A surface Zn atom (bonded to 3 O, and to C and Zn of the adsorbate; 1.4 Å below the adsorbate-free surface's top heavy atom) beside intact adsorbed ZnEt2 on bare non-crystalline InGaZnO₄ (surface coverage 0.86 nm⁻²) was studied in r²SCAN+rVV10 (remark: one small patch, and a learned potential made the glass; at best metastable, as a reacted form is lower), where its shortest bond length Zn-O equals 1.92 Å, its longest bond length Zn-O equals 2.11 Å, its bond length Zn-C (to the adsorbate) equals 2.14 Å and its bond length Zn-Zn (to the adsorbate) equals 2.61 Å.

Within r²SCAN+rVV10, a surface Zn atom (bonded to 4 O; 1.3 Å below the adsorbate-free surface's top heavy atom; one of 3 alike) beside the adsorbed product of the step OH* + EtSH → SEt* + H2O on ZnO(0001) (wurtzite, hydroxylated, 5.6 bridging OH/nm²) (surface coverage 0.92 nm⁻²) (remark: the slab has an unscreened polarization field; the product may have lower forms) is found to have a shortest bond length Zn-O of 1.95 Å and a longest bond length Zn-O of 2.08 Å.